| crystal | case | theory | remark | mean internuclear distance r of the bonds taking part in the stretch [angstrom] | Cartesian IFC between the bonded atoms in the bond direction [eV/Å²] |
|---|---|---|---|---|---|
| hydroxylated (101) face of α-cristobalite SiO<sub>2</sub> with 4.9 OH nm⁻² present as single silanols | band of the Si-O stretch of OH bonded to Hf and Si (one mode per cell) at the reacting site after the step Hf-O-H* + TiCl4 → Hf-O-TiCl3* + HCl (earlier: HfCl4 binds at O-H and loses Cl as HCl, then H2O replaces the grafted group's Cl with OH, releasing HCl (three times)), 1.6 nm² surface cell | r2SCAN+rVV10 | the product may have lower forms | 1.688 | 17.0 |